Simulation summary

compound & space group & system & method & remark & defect formation energy [eV] \\
\hline
HfZrN2O & I4mm, no. 107 & neutral V_N defect, 25-atom supercell, elemental reference states & r²SCAN & doubtful & 4.39 \\
Pb6Sn2Se7Te & Pm, no. 6 & neutral Sn_i defect, 32-atom supercell, elemental reference states & MACE-MPA-0 (machine-learned potential) & - & 1.59 \\
lanthanum cobalt nickel silicide (La2Co3NiSi4) & P-4m2, no. 115 & neutral V_Co defect (site 1 of 3), 30-atom supercell, elemental reference states & HSE06 & doubtful: it includes the strain energy of another functional's geometry & 1.50 \\
zinc oxide (ZnO) & Pbca, no. 61 & neutral Zn_i defect, 32-atom cell, Zn-rich growth conditions & PET-OMat-S (machine-learned potential) & - & 2.84 \\
Ag-Al compound Ag4Al5 & C2/m, no. 12 & neutral V_Al defect (next to 6 Ag and 6 Al), 27-atom cell, Ag-rich growth conditions & LDA & doubtful: it includes the strain energy of another functional's geometry & 0.70 \\
potassium molybdenum arsenide (K2Mo3As3) & P-6m2, no. 187 & neutral Mo_i defect, 32-atom supercell, elemental reference states & PBEsol & - & 2.55 \\
calcium copper zinc germanide (Ca2Cu3ZnGe4) & P-4m2, no. 115 & neutral B_i defect, 30-atom supercell, elemental reference states & PBEsol & - & 2.50 \\
lithium gold germanide (Li2AuGe) & F-43m, no. 216 & neutral Au_Li defect (next to 4 Ge and 4 Li), 32-atom supercell, elemental reference states & r²SCAN+rVV10 & doubtful: it includes the strain energy of another functional's geometry & 1.17 \\
indium gallium aluminum arsenide (In3Ga2Al2As7) & P1, no. 1 & neutral As_Al defect (site 1 of 2), 28-atom supercell, elemental reference states & SevenNet-l3i5 (machine-learned potential) & - & 1.54 \\
Cd2Hg2S3Te & Pm & neutral Te-on-S antisite (site 2 of 3), 32-atom cell, from the pure elements & HSE06 & doubtful: it includes the strain energy of another functional's geometry & 0.22 \\
strontium iridium copper oxide (SrIrCuO5) & C2/c, no. 15 & neutral V_Ir defect, 32-atom supercell, elemental reference states & MACE-MPA-0 (machine-learned potential) & doubtful: the cell, or its vacuum, may be too small for this result & 5.27 \\
yttrium scandium aluminum nitride (Y6ScAlN8) & P2/m, no. 10 & neutral Sc_i defect, 32-atom supercell, elemental reference states & AM05 & doubtful: it includes the strain energy of another functional's geometry & -0.06 \\
Mg-W-Pd compound Mg2WPd9 & P4/mmm, no. 123 & neutral V_Mg defect, 48-atom supercell, elemental reference states & r²SCAN & - & 3.30 \\
Zr3TaSi2 & Fmm2 & neutral Ta vacancy, 36-atom cell, from the pure elements & r²SCAN+D3(BJ)-ATM & - & 4.10 \\
hafnium titanium molybdenum nitride (HfTiMo2N2) & Pm, no. 6 & neutral Mo_Hf defect, 24-atom supercell, elemental reference states & optB88-vdW & doubtful: it includes the strain energy of another functional's geometry & 1.56 \\
Y8C3NS4 & R-3m, no. 166 & neutral Y_i defect, 32-atom supercell, elemental reference states & HSE06 & doubtful: it includes the strain energy of another functional's geometry & 6.48 \\